[LDA on r2SCAN+rVV10 geometries] free-standing (100) slab of nonpolar orthorhombic (Pbcn) Hf₀.₅Zr₀.₅O₂ with 6 cation layers, alternating Hf/Zr planes, 2 F substituting for each of 1 O per 30 Å² per side, indexed to a 4.9 × 5.7 × 5.2 Å cell (remark: not checked against measurements; the bare film is only metastable): reaction energy ΔEr of the pristine film with HF, releasing H₂O, per O replaced by 2 F (negative if favourable) = -2.873 eV